DFT results

With PBEsol, we obtain for monoclinic Ti₆ZrN₇ (space group C2/m) (+1.6% biaxial strain in the (001) plane, other dimensions held) a N(E) within ~0.4 eV of EF of 0.417 states/eV per atom, an energy relative to the unstrained structure of 10.16 meV per atom and a mean in-plane normal stress in the tension-positive convention of 10.22 GPa.
Calculations on Li2CuMn3O8 (space group R-3m) with r2SCAN (remark: doubtful) yield a N(E) within ~0.4 eV of EF of 0.176 states/eV per atom and a spin polarisation in the vicinity of the Fermi level of -88.44 %.
Calculations on VO2 (space group I41/amd) with PBEsol yield a N(E) within ~0.4 eV of EF of 0.629 states/eV per atom, a spin polarisation in the vicinity of the Fermi level of 90.71 %, a largest on-site spin moment of 1.048 μ_B and an energy relative to the Pnma phase of 9.55 meV per atom.
With PBEsol, we obtain for monoclinic Hf₃WO₈ (space group P2/m) a N(E) within ~0.4 eV of EF of 0.404 states/eV per atom.
With PBEsol, we obtain for trigonal Al₂Hf₃Ti₃C₄ (space group P3̄m1) a N(E) within ~0.4 eV of EF of 0.287 states/eV per atom.
With PW91, we obtain for Pd3Ni5Si8 (space group Pm) (-3% biaxial strain in the (010) plane) a N(E) within ~0.4 eV of EF of 0.280 states/eV per atom.
With LDA, we obtain for trigonal SbGa₃Al₂N₆ (space group P3m1) a N(E) within ~0.4 eV of EF of 0.215 states/eV per atom.
Calculations on tetragonal Cd₂Cu₂N (space group P4/mmm) with SCAN yield a N(E) within ~0.4 eV of EF of 0.335 states/eV per atom.
When FeCO3 (calcite type, R-3c) is measured, the ordered moment is 5 μB (for Fe, neutron diffraction). Calculations on siderite (FeCO3) (space group R-3c) (spins ferromagnetic) with PBEsol yield a N(E) within ~0.4 eV of EF of 0.673 states/eV per atom, a spin polarisation in the vicinity of the Fermi level of -100 % and a largest on-site spin moment of 3.392 μ_B.
Calculations on Li2La2Ti3S10 (space group I4/mmm) (at 4 GPa) with WC (remark: doubtful) yield a N(E) within ~0.4 eV of EF of 0.132 states/eV per atom.
With PBEsol, we obtain for MnCoGa2 (space group I4/mmm) a N(E) within ~0.4 eV of EF of 0.677 states/eV per atom and a largest on-site spin moment of 2.541 μ_B.
With PBEsol, we obtain for rhombohedral Cu₇Mo₆ (space group R3̄m) a N(E) within ~0.4 eV of EF of 0.823 states/eV per atom.
Calculations on RuCo3Si8 (space group Cmmm) (at 10 GPa) with r2SCAN yield a N(E) within ~0.4 eV of EF of 0.361 states/eV per atom.
Calculations on TaTi3O8 (space group Cmmm) with PBE yield a N(E) within ~0.4 eV of EF of 0.361 states/eV per atom and a spin polarisation in the vicinity of the Fermi level of 45.21 %.
Calculations on zeta-Zn₁₃Fe (+0.8% biaxial strain in the (001) plane) with PBEsol yield a N(E) within ~0.4 eV of EF of 0.282 states/eV per atom and a mean in-plane normal stress in the tension-positive convention of 1.477 GPa.
With PBEsol, we obtain for MgCo6Ge6 (space group P6/mmm) (+3.6% uniaxial strain along [11-20], other dimensions held) a N(E) within ~0.4 eV of EF of 0.646 states/eV per atom, an energy relative to the unstrained structure of 14.10 meV per atom and a uniaxial stress (+ tensile, − compressive) of 9.708 GPa.